With r2SCAN meta-GGA, we obtain for SrRuN3 [#10] (temperature: 300 K) a wavenumber below which modes carry 50% of the heat in a polycrystal with 100 nm grains of 66 cm⁻¹ and a wavenumber below which modes carry 90% of the heat in a polycrystal with 100 nm grains of 219 cm⁻¹.
Calculations on positive charge carriers (holes) in LaSb5O12 [#166] with r2SCAN+SOC yield a maximum S²σ/τ at room temperature of 20 ×10¹⁰ W/(m K² s), a maximum S²σ/τ at 600 K of 32 ×10¹⁰ W/(m K² s) and a maximum S²σ/τ at 900 K of 36 ×10¹⁰ W/(m K² s).
Calculations on Sr3RuO6 [#148] (temperature: 300 K) with r2SCAN meta-GGA yield a grain-interior phonon thermal conductivity parallel to a at 100 nm grain size of 3.1 W m-1 K-1, a lattice thermal conductivity κL of an individual 100 nm crystallite along the b axis of 3.1 W m-1 K-1 and an intragrain lattice thermal conductivity along c for a grain size of 100 nm of 2.5 W m-1 K-1.
Calculations on CsCl-type VMn with r2SCAN meta-GGA yield a phonon free energy Fph(50 K) of 41 meV per atom, a phonon free energy Fph(100 K) of 39 meV per atom, a phonon free energy Fph(200 K) of 28 meV per atom, a phonon free energy Fph(298 K) of 6 meV per atom, a phonon free energy Fph(600 K) of -102 meV per atom and a phonon free energy Fph(1000 K) of -304 meV per atom.
With r2SCAN+U, we obtain for ZnMn2SnO6 [#146] a cell volume per atom of 11 Å³/atom.
Calculations on positive charge carriers (holes) in LaRhTeO6 [#163] with HSE06+SOC (remark: The holes are so heavy that they may hop rather than move in bands, which the calculation assumes) yield a maximum S²σ/τ at room temperature of 11 ×10¹⁰ W/(m K² s), a maximum S²σ/τ at 600 K of 12 ×10¹⁰ W/(m K² s) and a maximum S²σ/τ at 900 K of 13 ×10¹⁰ W/(m K² s).
Calculations on holes in Mg3WO6 [R-3] with r2SCAN+SOC (remark: The holes are so heavy that they may hop rather than move in bands, which the calculation assumes) yield a thermopower S with 1e+18 carriers/cm³ at 900 K of 845 uV/K, a thermopower S with 1e+19 carriers/cm³ at 900 K of 647 uV/K, a thermopower S with 1e+20 carriers/cm³ at 900 K of 448 uV/K and a thermopower S with 1e+21 carriers/cm³ at 900 K of 249 uV/K.
With HSE06 hybrid DFT, we obtain for CaZnOS [#36] a high-frequency dielectric constant ε∞ of 4.10, a refractive index of 2.03, a birefringence of 0.131, a sub-bandgap reflectance of 0.115 and an αel of 8.54 Å³ per formula unit.